{"formula": "Na1 O6 Sr2 Tc1", "sg": "P21/c, #14", "xc": "DD-r2SCANH with spin-orbit coupling", "DD-r²SCANH Eg(min. direct) − Eg(fundamental) [eV]": 0.10}
{"formula": "bismuth trioxide", "sg": "R3, #146", "xc": "DD-r2SCANH with spin-orbit coupling", "DD-r²SCANH Eg(min. direct) − Eg(fundamental) [eV]": 0.00}
{"formula": "WS2", "sg": "P-62c", "xc": "DD-r2SCANH with spin-orbit coupling", "DD-r²SCANH Eg(min. direct) − Eg(fundamental) [eV]": 0.10}
{"formula": "magnesium aluminum oxide", "sg": "I-4, #82", "xc": "DD-r2SCANH", "DD-r²SCANH Eg(min. direct) − Eg(fundamental) [eV]": 0.31}
{"formula": "BiNbO4", "sg": "P63", "xc": "DD-r2SCANH with spin-orbit coupling", "DD-r²SCANH Eg(min. direct) − Eg(fundamental) [eV]": 0.00}
{"formula": "aluminum orthophosphate", "sg": "I-42m, #121", "xc": "DD-r2SCANH", "DD-r²SCANH Eg(min. direct) − Eg(fundamental) [eV]": 0.85}
{"formula": "double perovskite Ca2ScSbO6", "xc": "DD-r2SCANH with spin-orbit coupling", "DD-r²SCANH Eg(min. direct) − Eg(fundamental) [eV]": 0.19}
{"formula": "phosphoryl nitride", "sg": "P1, #1", "xc": "DD-r2SCANH", "DD-r²SCANH Eg(min. direct) − Eg(fundamental) [eV]": 0.07}
{"formula": "Ag1 Cd1 Cu1 Ge1 Se4", "sg": "I-4, #82", "xc": "DD-r2SCANH with spin-orbit coupling", "DD-r²SCANH Eg(min. direct) − Eg(fundamental) [eV]": 0.00}
{"formula": "F2 Na15 O18 Re1 Sn4", "sg": "P2, #3", "xc": "DD-r2SCANH with spin-orbit coupling", "DD-r²SCANH Eg(min. direct) − Eg(fundamental) [eV]": 0.02}
{"formula": "calcium acetylide", "sg": "C2/m, #12", "xc": "DD-r2SCANH", "DD-r²SCANH Eg(min. direct) − Eg(fundamental) [eV]": 0.26}
{"formula": "δ-rubidium lead triiodide", "xc": "DD-r2SCANH with spin-orbit coupling", "DD-r²SCANH Eg(min. direct) − Eg(fundamental) [eV]": 0.00}
{"formula": "eringaite (calcium scandium silicate)", "xc": "DD-r2SCANH", "DD-r²SCANH Eg(min. direct) − Eg(fundamental) [eV]": 0.00}
{"formula": "hexagonal cadmium(II) telluride", "sg": "P63mc, #186", "xc": "DD-r2SCANH with spin-orbit coupling", "DD-r²SCANH Eg(min. direct) − Eg(fundamental) [eV]": 0.00}
{"formula": "Li1 O6 Sb1 W1", "sg": "Pbcn, #60", "xc": "DD-r2SCANH with spin-orbit coupling", "DD-r²SCANH Eg(min. direct) − Eg(fundamental) [eV]": 0.00}
{"formula": "Li1 O6 Pa1 U1", "sg": "C2/m, #12", "xc": "DD-r2SCANH with spin-orbit coupling", "DD-r²SCANH Eg(min. direct) − Eg(fundamental) [eV]": 0.00}